Simulation summary

With r2SCAN with HSE06 band edges, we obtain for an In-on-vanadium antisite (In_{V}) in wolframite-type InVO4 (remark: further charges may be stable) an E_ZPL (electron capture, initial charge -1) of 2.07 eV, a reorganisation energy λ for electron capture by a centre of charge -1 of 0.67 eV, an average vibrational quantum for electron capture by a centre of charge -1 of 51 meV, a lower bound on the electron–phonon coupling strength (Huang–Rhys S) for electron capture at defect charge -1 of 13.2, a classical nonradiative multiphonon (NMP) barrier for electron capture in charge state -1 of 0.72 eV and a PL peak position for radiative electron capture by the -1 charge state of 1.40 eV.

Calculations on a N-on-Al antisite (N_{Al}) in Al3O3N (R-3m) (Wyckoff position 6c at (0, 0, 0.37), growth conditions giving the defect its lowest formation energy) with r2SCAN with HSE06 band edges (remark: further charges may be stable) yield a defect formation energy E^f for a mid-gap Fermi level of 7.05 eV.

Calculations on ZrMoO5(1 0 0) surface (C2/c) (terminated by O over O and ZrMoO, from the bulk band edges) with r2SCAN meta-GGA yield an ionisation energy of 7.20 eV.

Calculations on C24H24Cl6Cu2N4O8(0 1 0) surface (P-1) (terminated by H (out of CH2) over H (out of CH), C (out of CH2), H (out of CH), Cl (out of HCl), CO (out of C3OH), a half-occupied layer of H, Cl (out of N2Cl) and C, from the bulk band edges) with HSE06 hybrid DFT yield an electron affinity of 3.29 eV.

Calculations on O on the Bi site (O_{Bi}) in Sr4BiI5 (C2/m) with r2SCAN+rVV10 with HSE06 band edges yield an E_ZPL (electron capture, initial charge +1) of 1.21 eV and a reorganisation energy λ for electron capture by a centre of charge +1 of 0.94 eV.

With r2SCAN meta-GGA, we obtain for the (001) surface of Ag2SiS3 (P21/c) (ending in half a plane of Ag over 2 S, Ag, S, 2 Si, S, Ag, 2 S and 2 Ag, from the bulk band edges) an ionisation energy of 5.64 eV.

Calculations on a neutral vacant B site (Va_{B}) in LaRu2Al2B (P4/mmm) (in the boron-rich limit) with r2SCAN meta-GGA yield a formation energy E_f of 1.94 eV.

With r2SCAN+rVV10, we obtain for Bi3SbS6 (P21/m) a computed SOC-corrected minimum direct gap of 0.99 eV.